Task: estimate the rev-vdW-DF2 result for the reaction 5 Ti(N(CH3)2)2Cl2(g) + 22 SiHCl3(g) → Ti5Si3(s) + 19 SiCl4(g) + 10 CH3NCH2(g) + 16 H2(g) (remark: this method missed its lab check, putting depositions too far uphill).
Answer: electronic reaction energy 17.30 eV, reaction free energy with each gas at 1 bar (200 °C) 6.07 eV, reaction free energy with each gas at 1 bar (300 °C) 4.20 eV and reaction free energy with each gas at 1 bar (400 °C) 2.30 eV

Task: estimate the RPBE//rev-vdW-DF2 result for the reaction 7 [Al(CH3)2Cl]2(g) + ZrF4(g) → ZrAl3(s) + 7 Al(CH3)Cl2(g) + 4 AlF(g) + 21 CH3(g) (remark: this method missed its lab check, putting depositions too far uphill).
Answer: electronic reaction energy 47.67 eV, reaction free energy with each gas at 1 bar (200 °C) 28.23 eV, reaction free energy with each gas at 1 bar (300 °C) 24.70 eV and reaction free energy with each gas at 1 bar (400 °C) 21.22 eV